Relaxed structures from a DFT study of Ga on Hf's site near the interface of amorphous HfO2 on amorphous InGaZnO4

They can include metastable forms and reference structures, such as a clean host or a free molecule. Learned potentials proposed many of the starting structures, and made any amorphous part.

A periodic cell (Ga41Hf79In40O320Zn40, charge -1), relaxed in HSE06:
520
Lattice="11 11 0 -11 11 0 0 0 26.3517" pbc="T T T"
O 6.036 8.431 0.046
O 7.939 12.054 0.03
O -4.985 8.395 0.104
O -3.139 11.982 0.081
In 1.701 9.326 0.236
In 1.687 20.302 0.22
O 4.326 5.745 0.431
O 4.309 16.75 0.412
O -5.826 11.084 0.478
O 5.166 11.113 0.494
Ga 0.861 4.314 0.707
O -7.598 8.287 0.666
O 3.414 8.293 0.668
Ga 0.894 15.301 0.761
O -0.635 16.544 0.809
In -1.392 2.087 0.908
O -0.607 5.596 0.89
In -1.521 13.111 0.898
Zn -5.765 13.019 1.001
Zn 5.194 13.04 1.019
O 0.182 7.967 1.121
O 0.159 18.95 1.117
Zn 6.982 7.446 1.478
O -3.349 9.731 1.528
O 7.651 9.761 1.478
Zn -4.041 7.46 1.567
O -3.809 16.383 1.644
O -3.829 5.386 1.653
In -6.177 9.548 1.797
In 4.858 9.555 1.794
O -10.262 10.284 1.846
In -1.303 9.515 1.86
O 0.749 10.279 1.876
In -9.1 12.02 1.88
In -1.312 20.52 1.859
O 0.736 2.8 1.966
O 1.828 5.336 1.988
Zn 7.255 11.582 2.002
In 1.891 12.02 1.964
O 1.828 16.397 1.988
Zn -3.751 11.548 2.071
O 0.873 13.877 2.09
Ga -2.018 5.479 2.213
In 3.611 6.613 2.187
O -7.353 13.149 2.205
Ga -1.995 16.487 2.179
In 3.62 17.6 2.193
O -2.236 7.406 2.31
O 3.652 13.125 2.257
O -2.242 18.418 2.304
Ga 0.623 6.739 2.447
O -4.389 13.394 2.389
O 6.607 13.401 2.379
Ga 0.647 17.788 2.472
O -1.766 3.645 2.628
O -1.751 14.649 2.631
O 5.364 7.723 2.729
O 9.243 11.849 2.658
O -1.759 11.863 2.664
O -5.659 7.732 2.767
O -7.793 10.445 2.817
O 3.218 10.405 2.843
Zn 2.964 3.783 2.894
Zn 2.91 14.747 2.941
Zn -4.819 15.209 2.852
Zn 6.163 15.201 2.885
O 1.961 7.791 3.115
O 1.977 18.839 3.124
O -5.152 10.819 3.403
O 5.873 10.82 3.386
O 4.515 4.895 3.468
O 4.48 15.883 3.46
O -0.547 5.902 3.634
Ga -9.363 9.628 3.565
Ga 1.643 9.584 3.57
O -0.544 16.922 3.609
Zn -6.761 11.924 3.707
Zn 4.257 11.89 3.726
In 0.106 3.829 3.776
Zn -2.861 13.446 3.838
Zn 8.125 13.429 3.816
In 0.091 14.86 3.824
O -0.734 9.275 3.923
O -0.733 20.277 3.92
O -9.786 11.588 4.093
O 1.214 11.583 4.11
O -3.36 5.967 4.525
In -1.904 7.573 4.507
O -3.35 16.954 4.53
In -1.913 18.575 4.5
O 1.997 3.999 4.577
In -0.816 11.349 4.592
In 10.185 11.354 4.587
O 1.977 15.036 4.635
In 5.789 7.141 4.69
In -5.218 7.168 4.729
Ga 6.842 10.352 4.844
O 3.683 6.842 4.944
Ga -4.166 10.356 4.856
O 3.679 17.847 4.95
O -3.732 8.623 4.991
O 7.26 8.614 4.984
O 6.773 14.253 5.042
O -4.211 14.236 5.071
O -0.776 2.622 5.186
O -2.826 11.639 5.245
O 8.173 11.645 5.238
O -0.796 13.629 5.205
O -8.942 9.432 5.426
O 2.044 9.409 5.43
O -7.258 12.676 5.404
O 3.738 12.664 5.41
In 3.624 4.842 5.545
In 3.627 15.855 5.558
Ga -3.755 4.799 5.89
Ga -3.754 15.795 5.9
Ga -8.005 8.026 6.133
Ga 3.001 8.013 6.138
In -8.988 11.601 6.083
In 2.007 11.598 6.094
Zn -5.568 13.136 6.076
Zn 5.429 13.14 6.063
O -5.372 5.61 6.308
O -5.026 11.069 6.337
O 5.976 11.066 6.325
O -5.373 16.607 6.301
O -1.099 18.477 6.448
O -1.095 7.482 6.452
O -0.05 10.729 6.497
O -0.05 21.725 6.492
O -6.264 8.471 6.739
O 4.731 8.473 6.742
Zn 0.372 8.776 6.75
Zn 0.364 19.776 6.75
Ga -0.365 3.033 6.933
Ga -0.371 14.035 6.952
Ga -3.266 11.961 7.09
Ga 7.731 11.961 7.083
O 0.062 4.745 7.432
O -2.683 4.888 7.393
O 1.804 7.412 7.375
O 0.052 15.75 7.444
O -2.689 15.885 7.409
O 1.8 18.42 7.37
Ga -6.135 10.141 7.482
Ga 4.863 10.144 7.476
O 0.996 1.903 7.595
O 3.285 4.509 7.563
Ga -1.244 6.076 7.578
O 0.99 12.905 7.609
O 3.283 15.517 7.574
Ga -1.257 17.082 7.588
Zn -5.457 6.962 7.731
Zn 5.551 6.964 7.717
O -7.877 10.705 7.705
O 3.12 10.706 7.706
O -4.532 13.222 7.724
O 6.469 13.232 7.703
O -1.811 2.158 7.757
O -1.814 13.156 7.775
Zn 1.733 5.601 8.093
O -2.554 10.58 8.08
O 8.444 10.586 8.08
Zn 1.726 16.606 8.093
In -0.617 11.368 8.437
In 10.385 11.372 8.427
O -3.831 7.288 8.703
O 7.176 7.289 8.694
O 0.583 9.524 8.832
O 0.58 20.524 8.837
In -3.204 3.452 8.918
In -3.205 14.447 8.937
O -5.263 10.404 9.048
O 5.735 10.415 9.041
Zn 2.032 2.26 9.149
Zn 2.024 13.258 9.164
Ga 4.2 4.538 9.253
O 4.503 6.436 9.256
O -0.766 6.66 9.321
In -3.455 9.195 9.281
In 7.539 9.197 9.274
Ga -8.644 9.995 9.257
Ga 2.356 9.995 9.261
Ga 4.191 15.539 9.261
O 4.495 17.438 9.267
O -0.773 17.662 9.332
Zn 5.494 12.394 9.449
Zn -5.495 12.389 9.455
O -7.067 13.689 9.54
O 3.926 13.69 9.551
O -7.388 8.905 10.016
O 3.619 8.905 10.008
O -4.899 15.484 9.997
O 6.098 15.487 9.992
O 2.388 5.405 10.105
Ga -0.115 8.317 10.059
O 2.378 16.401 10.114
Ga -0.121 19.322 10.068
O -8.856 11.472 10.273
O 2.142 11.469 10.283
O -3.828 12.962 10.311
O 7.168 12.965 10.282
O -0.919 11.897 10.395
O 10.086 11.909 10.385
In 6.316 6.601 10.548
Ga 3.148 7.138 10.543
Ga 3.138 18.136 10.547
O -2.003 3.964 10.599
In -4.687 6.601 10.555
O -1.735 9.008 10.601
O -2.017 14.962 10.632
O -1.742 20.016 10.601
Ga -1.392 5.689 10.779
Ga -1.4 16.689 10.791
O 1.361 2.763 10.932
O 1.353 13.757 10.948
O 1.378 7.907 11.065
O -4.533 8.777 11.092
O 6.458 8.774 11.08
Ga -6.101 9.843 11.105
Ga 4.897 9.847 11.102
O 1.37 18.895 11.072
O -5.98 11.669 11.291
O 5.019 11.674 11.293
In -2.668 11.693 11.401
In 8.325 11.688 11.364
Zn -10.358 11.634 11.547
Ga 1.701 4.414 11.628
O -2.837 6.437 11.611
Zn 0.636 11.637 11.559
In -7.621 12.856 11.562
In 3.373 12.854 11.575
Ga 1.682 15.414 11.642
O -2.842 17.445 11.617
Zn -4.217 14.377 11.708
Zn 6.775 14.377 11.688
O -0.011 5.213 11.893
O -6.472 6.742 11.872
O 4.535 6.737 11.867
O -0.027 16.215 11.914
O 3.493 3.929 12.137
O 3.471 14.928 12.151
In -1.139 3.256 12.471
In -2.416 8.461 12.547
In -1.153 14.27 12.515
In -2.423 19.464 12.547
O 0.281 20.96 12.547
O 0.286 9.977 12.575
O -6.766 9.434 12.792
O 4.22 9.431 12.783
Ga 4.461 5.232 12.894
O -3.063 13.188 12.92
O 7.942 13.194 12.876
Ga 4.445 16.234 12.89
Ga 1.044 8.349 12.952
O -2.903 10.518 13.034
O 8.037 10.521 12.991
Ga 1.042 19.338 12.96
O 6.17 15.546 13.137
O -0.198 1.595 13.18
O -0.216 12.593 13.197
O -4.819 15.541 13.159
O -0.616 7.5 13.344
O -8.343 12.049 13.321
O 2.652 12.052 13.339
O 2.002 6.734 13.442
O -0.624 18.505 13.37
Zn -5.477 8.275 13.491
Zn 5.521 8.286 13.488
O 1.989 17.716 13.455
O 1.188 3.947 13.579
O 1.156 14.942 13.597
Zn -3.248 5.808 13.705
Zn -3.261 16.814 13.741
O -3.774 7.646 13.826
O 7.221 7.652 13.831
O -1.603 4.628 13.978
Zn -0.701 10.757 13.976
Zn 10.331 10.752 13.957
O -1.624 15.634 14.024
Hf 0.229 5.746 14.119
Zn 3.273 10.348 14.158
Zn -7.712 10.358 14.16
Hf 0.209 16.746 14.151
Hf 1.463 2.16 14.472
Hf 1.439 13.153 14.483
Hf 7.427 11.989 14.607
O 4.253 5.545 14.715
O 1.838 8.89 14.742
Hf -3.554 11.999 14.669
O 4.247 16.539 14.714
O 1.856 19.889 14.732
O -5.32 13.281 15.121
O 5.654 13.293 15.069
Hf 2.981 7.174 15.258
O -6.288 8.223 15.32
O 4.703 8.248 15.311
O 8.983 10.914 15.346
Hf 2.973 18.164 15.266
O -2 10.939 15.412
Hf -5.348 15.263 15.432
Hf 5.667 15.265 15.399
O -10.305 11.351 15.488
O 0.685 11.354 15.533
O -3.648 5.204 15.645
O 6.096 10.871 15.702
O 8.442 13.382 15.687
O -3.672 16.224 15.699
O 1.647 5.697 15.807
O -4.875 10.852 15.761
O -2.545 13.394 15.753
O 1.622 16.701 15.827
O 0.115 2.821 15.917
O -0.795 6.028 15.901
O -8.097 13.649 15.862
O 2.874 13.658 15.866
O 0.115 13.838 15.947
O -0.818 17.029 15.942
O -7.615 10.78 16.064
O 3.373 10.767 16.066
Hf -1.809 4.29 16.188
Hf -1.839 15.308 16.255
Hf -0.988 1.196 16.537
Hf 4.524 12.309 16.529
Hf -0.968 12.206 16.618
Hf -6.436 12.29 16.585
Hf -9.679 9.772 16.713
Hf 1.3 9.752 16.718
Hf -5.161 9.038 16.771
Hf 5.815 9.095 16.765
O -3.482 8.062 16.923
O 7.491 8.105 16.91
O 2.392 7.877 17.127
O -0.194 8.276 17.12
O 2.405 18.889 17.131
O -0.184 19.298 17.109
O 5.403 15.306 17.335
Hf 0.602 6.423 17.43
O -5.626 15.277 17.351
Hf 1.802 3.365 17.505
Hf 1.728 14.365 17.506
Hf 0.582 17.44 17.463
O -0.095 4.351 17.644
O -0.176 15.325 17.717
O -0.534 10.612 17.83
O 10.51 10.65 17.755
O -2.686 4.643 17.942
O -5.904 7.423 17.916
O 5.072 7.467 17.895
O 5.853 12.501 18.035
O -2.739 15.68 18.024
Hf -1.954 8.764 18.133
O -5.082 12.489 18.107
Hf -1.962 19.828 18.076
Hf -4.27 6.114 18.167
Hf -4.262 17.199 18.178
O -1.64 2.011 18.257
O -1.689 12.996 18.331
O -7.487 13.263 18.28
O 3.475 13.321 18.276
O -8.737 10.289 18.352
O 2.257 10.256 18.352
O 2.11 5.176 18.547
O -5.901 9.928 18.516
O 5.096 9.961 18.516
O 7.956 10.473 18.489
O -3.047 10.392 18.566
O 1.048 12.9 18.582
O 2.045 16.185 18.558
O 1.069 2.003 18.678
Hf -7.488 8.503 19.024
Hf 3.533 8.534 19.01
O -2.892 7.202 19.199
Hf 5.226 14.226 19.16
Hf -5.682 14.262 19.212
O -2.879 18.308 19.185
Hf -1.162 3.78 19.287
O -0.419 6.151 19.301
O -0.471 17.193 19.281
Hf -1.275 14.832 19.385
Hf 9.704 11.419 19.616
O -5.176 5.295 19.7
O 1.659 7.793 19.687
Hf -4.713 11.17 19.738
Hf 6.336 11.26 19.74
Hf -1.358 11.435 19.657
Hf 2.576 11.846 19.668
Hf -8.405 11.862 19.693
O -5.229 16.406 19.669
O 1.636 18.8 19.671
O -1.03 20.178 19.892
O -1.031 8.951 19.97
O 6.851 13.528 20.182
O -4.03 13.827 20.239
Hf 1.359 5.789 20.362
O -6.341 12.32 20.411
O 4.581 12.276 20.368
Hf 1.267 16.791 20.391
O -2.368 4.782 20.509
O -7.958 9.943 20.599
O 2.999 9.951 20.615
O -10.434 11.213 20.612
O 0.501 11.182 20.621
O -1.256 2.195 20.71
O 0.424 4.048 20.713
O -6.778 7.579 20.658
O 4.243 7.638 20.664
O 0.436 14.992 20.692
O -2.229 15.945 20.738
Ga -1.761 17.783 20.67
O -1.284 13.197 20.771
O 4.177 14.817 20.803
O -6.83 14.852 20.782
Hf -1.758 6.692 20.892
O -2.936 11.172 20.923
O 8.131 11.159 20.891
Hf 0.782 9.135 21.036
Hf 0.742 20.139 21.025
O -5.027 9.869 21.436
O 6.043 9.854 21.394
O -8.683 13.018 21.387
O 2.289 12.969 21.381
Hf 4.624 5.75 21.55
Hf 4.608 16.715 21.602
Hf -3.477 3.595 21.742
O 0.138 7.031 21.738
O 0.054 18.041 21.682
Hf 0.41 2.231 21.842
O -3.096 7.809 21.873
Hf 0.396 13.191 21.872
Hf -3.38 14.729 21.933
O -2.824 18.67 21.927
O 2.515 5.945 21.974
O 2.471 16.928 21.977
Hf 4.205 9.236 22.244
O -4.581 16.315 22.228
O -4.541 5.225 22.277
Hf -6.846 9.215 22.255
Hf 8 9.663 22.288
Hf 4.142 13.321 22.322
Hf -6.829 13.359 22.325
Hf -3.117 9.757 22.391
O -0.846 20.582 22.532
O 2.07 8.694 22.588
O -0.947 9.545 22.554
O 2.048 19.673 22.564
O -2.103 5.586 22.837
O -6.95 11.23 22.839
O 4.112 11.224 22.84
O 6.18 13.447 22.902
O -4.796 13.51 22.957
O -5.963 7.376 23.092
O 5.065 7.426 23.115
O -2.23 2.855 23.165
O 4.115 4.29 23.204
O 4.104 15.274 23.214
O -2.178 13.683 23.318
O -2.437 16.213 23.289
O 0.635 0.825 23.438
Hf 1.515 6.972 23.436
Hf 1.437 17.968 23.417
O 0.422 3.388 23.509
O 0.618 11.762 23.467
Hf -3.788 6.708 23.564
O 0.482 14.321 23.554
Hf -3.797 17.722 23.577
O 8.543 11.104 23.949
O 7.265 8.811 24.013
O -2.514 11.042 24.04
O -3.789 8.739 24.1
Hf -1.31 4.395 24.292
O -7.723 13.115 24.308
O 3.266 13.069 24.299
Hf -0.613 10.375 24.372
Hf 10.424 10.423 24.35
Hf -1.208 15.189 24.41
O -7.076 9.268 24.495
O 3.925 9.28 24.514
Hf 7.408 12.926 24.496
O -0.054 17 24.503
O 0.067 6.015 24.561
O -4.887 11.279 24.571
O 6.144 11.315 24.604
Hf -3.66 12.921 24.581
O 2.92 6.345 24.688
O 2.869 17.369 24.681
O -5.149 5.85 24.89
O 0.605 8.614 24.892
Hf -6.883 11.233 24.864
Hf 4.156 11.23 24.883
O -5.174 16.802 24.881
O 0.602 19.606 24.868
Hf 1.213 2.078 24.977
Hf 1.248 12.961 25.039
Hf 4.01 4.351 25.167
O -2.524 6.356 25.241
Hf 3.963 15.362 25.182
Hf -6.479 7.416 25.3
Hf 4.534 7.421 25.312
O -2.697 17.638 25.436
O -2.816 3.608 25.465
Hf 7.319 9.996 25.732
O -2.708 14.497 25.699
Hf -3.735 9.977 25.784
O -5.437 14.086 25.766
O 5.488 14.129 25.807
Hf -0.899 18.25 25.844
O -0.174 0.804 25.896
O -0.292 3.332 25.919
Hf -0.859 7.245 25.853
O -1.718 9.197 25.887
O -0.208 11.709 25.931
O -1.658 20.299 25.874
O 2.247 3.692 25.998
O -0.197 14.2 26.023
O 2.253 14.66 26.019
O -8.622 11.363 26.116
O 2.388 11.376 26.143
Zn -4.198 4.755 26.21
Zn -4.096 15.807 26.167
